Simulation summary

According to MACE-MPA-0 (machine-learned potential), a neutral Se-on-As antisite (4-fold site) in Sc2ZrAs2Se2 (space group Pmmm) (28-atom cell, from the pure elements) has a defect formation energy of -1.4 eV.
According to PET-OMAD-S (machine-learned potential), the neutral Ir vacancy in Ir₂CuS₄ (space group No. 141) (28-atom supercell, referenced to the pure elements) has a defect formation energy of 2.4 eV.
According to PBE+D3(BJ), the neutral S vacancy in MoSSe (space group No. 187) (24-atom supercell, referenced to the pure elements) has a defect formation energy of 3.5 eV.
At the DFT (PBE) level, neutral Pb on the S site in galena (lead(II) sulfide) (in the sulfur-rich limit, using a cell of 32 atoms) (remark: doubtful) shows a defect formation energy of 3.8 eV.
According to MACE-MPA-0 (machine-learned potential), neutral In on the Ga site in AlGa₂InP₄ (space group No. 115) (32-atom supercell, referenced to the pure elements) has a defect formation energy of 0.5 eV.
According to PET-OMat-S (machine-learned potential), a neutral Cs vacancy (site 1 of 2) in Cs4HfZrI12 (space group R-3m) (36-atom cell, from the pure elements) has a defect formation energy of 3.5 eV.
According to r2SCAN+rVV10, neutral Cu at an interstitial site in ordered PbTe₀.₂₅Se₀.₇₅ (space group No. 221) (32-atom supercell, referenced to the pure elements) has a defect formation energy of 1.2 eV.
According to SevenNet-l3i5 (machine-learned potential), a neutral Si vacancy (next to 2 Ge and 2 Si) in SiGe (space group Cm) (36-atom cell, Ge-rich) has a defect formation energy of 2.2 eV.
At the DFT (PBEsol) level, a neutral H interstitial in Ga2PAs (space group Cm) (under -0.75% of biaxial strain in the (11-20) plane ({110} on the underlying cubic axes), 36-atom cell, from the pure elements) shows a defect formation energy of 1.7 eV.
According to DFT-LDA, a neutral native Ge interstitial in Ge₇C (space group No. 164) (in the germanium-rich limit, using a cell of 48 atoms) (remark: doubtful: it includes the strain energy of another functional's geometry) has a defect formation energy of -0.7 eV.
According to DFT (PBE), neutral Cu at an interstitial site in zinc-blende hafnium carbide (space group No. 216) (in the hafnium-rich limit, using a cell of 32 atoms) (remark: doubtful: it includes the strain energy of another functional's geometry) has a defect formation energy of -0.4 eV.
According to RPBE, the neutral N vacancy (site 2 of 4) in Al₄ScYN₆ (space group No. 8) (36-atom supercell, referenced to the pure elements) (remark: doubtful: it includes the strain energy of another functional's geometry) has a defect formation energy of 4.2 eV.
According to SevenNet-l3i5+D3(BJ) (machine-learned potential), neutral S on the Sn site in SnHfS₄ (space group No. 164) (24-atom supercell, referenced to the pure elements) has a defect formation energy of 3.5 eV.
According to r2SCAN meta-GGA, the neutral O vacancy (site 4 of 4) in Pb₂HfBa₃O₉ (space group No. 123) (30-atom supercell, referenced to the pure elements) (remark: doubtful: two programs disagree under PBEsol) has a defect formation energy of 4.3 eV.
According to DFT (PBE), neutral Ge on the Mo site in MoGeSi (space group No. 107) (27-atom supercell, referenced to the pure elements) has a defect formation energy of 4.5 eV.
At the TPSS level, the neutral Si vacancy (site 1 of 2) in ordered Sn₀.₂₅Si₀.₇₅O₂ (space group No. 71) (36-atom supercell, referenced to the pure elements) (remark: doubtful: it includes the strain energy of another functional's geometry) shows a defect formation energy of 13.8 eV.
At the DFT (PBEsol) level, the neutral Co vacancy in Co₃CrSi₄ (space group No. 146) (32-atom supercell, referenced to the pure elements) shows a defect formation energy of 1.5 eV.
According to DFT-LDA, the neutral O vacancy (site 2 of 3) in NbTaLiNaO₆ (space group No. 5) (30-atom supercell, referenced to the pure elements) (remark: doubtful: it includes the strain energy of another functional's geometry) has a defect formation energy of 6.4 eV.
According to MACE-MPA-0 (machine-learned potential), a neutral Se vacancy (next to 3 Ag, 1 Ce and 2 Y) in Ag2CeYSe4 (space group C2/m) (32-atom cell, from the pure elements) has a defect formation energy of 2.0 eV.
At the PET-MAD-S 1.6 (machine-learned potential) level, the neutral S vacancy (site 5 of 7) in ReMo₃S₇Te (space group No. 156) (36-atom supercell, referenced to the pure elements) (remark: doubtful: it includes the strain energy of another functional's geometry) shows a defect formation energy of 2.7 eV.
According to r2SCAN meta-GGA, a neutral Cu vacancy in MgCuP (space group Pnma) (24-atom cell, from the pure elements) has a defect formation energy of 0.3 eV.
At the DFT (PBE) level, neutral O at an interstitial site in ordered Ge₁.₅Si₁.₅N₄ (space group No. 146) (28-atom supercell, referenced to the pure elements) shows a defect formation energy of 0.8 eV.
According to r2SCAN+rVV10, a neutral Ta vacancy in TaMoTe4 (space group P-6m2) (24-atom cell, from the pure elements) (remark: doubtful: it includes the strain energy of another functional's geometry) has a defect formation energy of 2.1 eV.
According to DFT-LDA, the neutral Se vacancy in Cd₂Mg₂S₃Se (space group No. 65) (biaxial ε∥ = -1% on (010) ≡ {001}_tet, 32 atoms/cell, μi from the pure elements) (remark: doubtful: it includes the strain energy of another functional's geometry) has a defect formation energy of 2.8 eV.